Simulation summary

According to DFT (r2SCAN), ZnB9N (space group R-3m, No. 166) has an absolute value of the nuclear quadrupole coupling constant of nitrogen of 0.660 MHz and a position of the highest-frequency peak in the nitrogen NQR spectrum of 0.495 MHz.
According to r²SCAN+rVV10, C12H13NO3S (space group P21) has an absolute value of the nuclear quadrupole coupling constant of sulfur of 29.9 MHz and a position of the highest-frequency peak in the sulfur NQR spectrum of 17.3 MHz.
At the DFT (r2SCAN) level, Ca2Pd4GeAs3 (space group P-4m2) shows an absolute value of the nuclear quadrupole coupling constant of germanium of 49.3 MHz and a position of the highest-frequency peak in the germanium NQR spectrum of 8.21 MHz.
According to DFT (r2SCAN), Sr2Pt3AlSi4 (space group P-4m2, No. 115) has an absolute value of the nuclear quadrupole coupling constant of aluminum of 6.72 MHz and a position of the highest-frequency peak in the aluminum NQR spectrum of 2.02 MHz.
According to DFT (r2SCAN), BaRhO2 (space group Cmcm, No. 63) has an absolute value of the nuclear quadrupole coupling constant of oxygen of 5.00 MHz and a position of the highest-frequency peak in the oxygen NQR spectrum of 1.49 MHz.
According to r²SCAN+rVV10, C14H13BN6ORuS (space group P-1) has an absolute value of the nuclear quadrupole coupling constant of boron of 1.37 MHz, a position of the highest-frequency peak in the boron NQR spectrum of 0.685 MHz, an oxygen electric field gradient (Vzz) of 0.62 ×10²¹ V/m², a quadrupole asymmetry parameter for oxygen of 0.62, an absolute value of the nuclear quadrupole coupling constant of oxygen of 0.382 MHz and a position of the highest-frequency peak in the oxygen NQR spectrum of 0.108 MHz.
At the DFT (r2SCAN) level, K3CaHAs2O8 (space group C2/m, No. 12) shows an absolute value of the nuclear quadrupole coupling constant of hydrogen of 0.022 MHz, a position of the highest-frequency peak in the hydrogen NQR spectrum of 0.021 MHz, an arsenic electric field gradient (Vzz) of 3.49 ×10²¹ V/m², a quadrupole asymmetry parameter for arsenic of 0.52, an absolute value of the nuclear quadrupole coupling constant of arsenic of 26.2 MHz and a position of the highest-frequency peak in the arsenic NQR spectrum of 13.7 MHz.
At the DFT (r2SCAN) level, LaMn6Sn4Ge2 (space group P6/mmm, No. 191) shows an absolute value of the nuclear quadrupole coupling constant of manganese of 20.7 MHz, a position of the highest-frequency peak in the manganese NQR spectrum of 6.18 MHz, a germanium electric field gradient (Vzz) of -4.74 ×10²¹ V/m², a quadrupole asymmetry parameter for germanium of 0.00, an absolute value of the nuclear quadrupole coupling constant of germanium of 22.5 MHz and a position of the highest-frequency peak in the germanium NQR spectrum of 3.74 MHz.
At the DFT (r2SCAN) level, SrMg2Pd2Sn2 (space group R-3m, No. 166) shows an absolute value of the nuclear quadrupole coupling constant of magnesium of 4.26 MHz, a position of the highest-frequency peak in the magnesium NQR spectrum of 1.28 MHz, a palladium electric field gradient (Vzz) of 0.46 ×10²¹ V/m², a quadrupole asymmetry parameter for palladium of 0.00, an absolute value of the nuclear quadrupole coupling constant of palladium of 7.42 MHz and a position of the highest-frequency peak in the palladium NQR spectrum of 2.23 MHz.
According to DFT (r2SCAN), MnRuP (space group P-62m, No. 189) has an absolute value of the nuclear quadrupole coupling constant of ruthenium of 13.6 MHz and a position of the highest-frequency peak in the ruthenium NQR spectrum of 3.70 MHz.
According to DFT (r2SCAN), Ni8Ge2As (space group Immm) has an absolute value of the nuclear quadrupole coupling constant of arsenic of 28.1 MHz and a position of the highest-frequency peak in the arsenic NQR spectrum of 14.1 MHz.
At the r²SCAN+U+rVV10 level, TlAgMnBr5 (space group C2/c) shows an absolute value of the nuclear quadrupole coupling constant of manganese of 6.07 MHz and a position of the highest-frequency peak in the manganese NQR spectrum of 1.72 MHz.
At the DFT (r2SCAN) level, RbLiZn3O4 (space group Cm) shows an absolute value of the nuclear quadrupole coupling constant of lithium of 0.281 MHz and a position of the highest-frequency peak in the lithium NQR spectrum of 0.145 MHz.
According to r²SCAN+rVV10, Rb2K2HgAs2 (space group R-3m, No. 166) has an absolute value of the nuclear quadrupole coupling constant of potassium of 0.595 MHz, a position of the highest-frequency peak in the potassium NQR spectrum of 0.297 MHz, an arsenic electric field gradient (Vzz) of 15.1 ×10²¹ V/m², a quadrupole asymmetry parameter for arsenic of 0.00, an absolute value of the nuclear quadrupole coupling constant of arsenic of 114 MHz and a position of the highest-frequency peak in the arsenic NQR spectrum of 56.8 MHz.
According to DFT (r2SCAN), RbNaPtP2 (space group Cmcm, No. 63) has an absolute value of the nuclear quadrupole coupling constant of sodium of 2.44 MHz, a position of the highest-frequency peak in the sodium NQR spectrum of 1.24 MHz, a phosphorus electric field gradient (Vzz) of 4.21 ×10²¹ V/m² and a quadrupole asymmetry parameter for phosphorus of 0.70.
At the DFT (r2SCAN) level, InHfS2 (space group R-3m, No. 166) shows an absolute value of the nuclear quadrupole coupling constant of hafnium of 471 MHz, a position of the highest-frequency peak in the hafnium NQR spectrum of 101 MHz, a sulfur electric field gradient (Vzz) of 2.28 ×10²¹ V/m², a quadrupole asymmetry parameter for sulfur of 0.00, an absolute value of the nuclear quadrupole coupling constant of sulfur of 3.83 MHz and a position of the highest-frequency peak in the sulfur NQR spectrum of 1.92 MHz.
At the r²SCAN+rVV10 level, (ClO2)SbF6 (space group P2/c) shows an absolute value of the nuclear quadrupole coupling constant of chlorine of 38.1 MHz, a position of the highest-frequency peak in the chlorine NQR spectrum of 19.2 MHz, an oxygen electric field gradient (Vzz) of -16.1 ×10²¹ V/m², a quadrupole asymmetry parameter for oxygen of 0.26, an absolute value of the nuclear quadrupole coupling constant of oxygen of 9.96 MHz and a position of the highest-frequency peak in the oxygen NQR spectrum of 2.95 MHz.
According to DFT (r2SCAN), Sr2Au3InAl4 (space group P-4m2, No. 115) has an absolute value of the nuclear quadrupole coupling constant of indium of 223 MHz and a position of the highest-frequency peak in the indium NQR spectrum of 37.2 MHz.
According to DFT (r2SCAN), Fe6Zn2Ga (space group C2/m) has an absolute value of the nuclear quadrupole coupling constant of gallium of 17.0 MHz and a position of the highest-frequency peak in the gallium NQR spectrum of 8.51 MHz.
At the DFT (r2SCAN) level, La2Sc2Ge2H (space group I4/mmm, No. 139) shows an absolute value of the nuclear quadrupole coupling constant of scandium of 7.47 MHz, a position of the highest-frequency peak in the scandium NQR spectrum of 1.60 MHz, a germanium electric field gradient (Vzz) of -1.06 ×10²¹ V/m², a quadrupole asymmetry parameter for germanium of 0.00, an absolute value of the nuclear quadrupole coupling constant of germanium of 5.04 MHz and a position of the highest-frequency peak in the germanium NQR spectrum of 0.839 MHz.
According to DFT (r2SCAN), Sr2Au7Ge (space group P-4m2) has an absolute value of the nuclear quadrupole coupling constant of germanium of 45.5 MHz and a position of the highest-frequency peak in the germanium NQR spectrum of 7.59 MHz.
At the DFT (r2SCAN) level, VAuGa (space group P21/m, No. 11) shows an absolute value of the nuclear quadrupole coupling constant of gallium of 24.1 MHz and a position of the highest-frequency peak in the gallium NQR spectrum of 12.2 MHz.
At the DFT (r2SCAN) level, Sc3RuGa3Ge2 (space group P-62m, No. 189) shows an absolute value of the nuclear quadrupole coupling constant of ruthenium of 31.0 MHz, a position of the highest-frequency peak in the ruthenium NQR spectrum of 9.31 MHz, a gallium electric field gradient (Vzz) of -10.9 ×10²¹ V/m², a quadrupole asymmetry parameter for gallium of 0.35, an absolute value of the nuclear quadrupole coupling constant of gallium of 45.1 MHz and a position of the highest-frequency peak in the gallium NQR spectrum of 23.0 MHz.
At the DFT (r2SCAN) level, Gd2Ta2O7Cl2 (space group C2/m) shows an absolute value of the nuclear quadrupole coupling constant of tantalum of 1061 MHz, a position of the highest-frequency peak in the tantalum NQR spectrum of 227 MHz, a chlorine electric field gradient (Vzz) of -3.64 ×10²¹ V/m², a quadrupole asymmetry parameter for chlorine of 0.96, an absolute value of the nuclear quadrupole coupling constant of chlorine of 7.20 MHz and a position of the highest-frequency peak in the chlorine NQR spectrum of 4.11 MHz.